compound	space group	system	method	result
As2Mn2Sr	P-3m1, No. 164	treated as non-magnetic	DFT-LDA	density of states N(E) averaged over approximately E_F ± 0.4 eV 1.082 states/eV per atom; energy referenced to the solution from a ferromagnetic initial guess 126.9 meV per Mn atom
FeH2MnO4	Pmc21, No. 26	under 2 GPa pressure	r2SCAN meta-GGA	density of states N(E) averaged over approximately E_F ± 0.4 eV 0.231 states/eV per atom; spin polarization near the Fermi level -100 %; largest local magnetic moment (spin contribution) 3.983 Bohr magnetons
In5SbSe2Te7	P3m1, No. 156	-	r²SCAN+rVV10	density of states N(E) averaged over approximately E_F ± 0.4 eV 0.264 states/eV per atom
β-pyrochlore CsO6Os2	-	biaxial ε_∥ = -3%, (001) plane	GGA-PBE	density of states N(E) averaged over approximately E_F ± 0.4 eV 0.601 states/eV per atom; strain-induced change in total energy 22.84 meV atom⁻¹; mean in-plane stress σ_∥ (positive = tensile) -8.490 GPa